Calculated properties

HoBr2F [P63/mmc] by r2SCAN+rVV10 -> incompressibility 35 GPa
hexagonal Ho1 K3 O7 Si2 [P63/mcm] by PBE0 (remark: 4f levels left out) -> computed bandgap energy 6.08 eV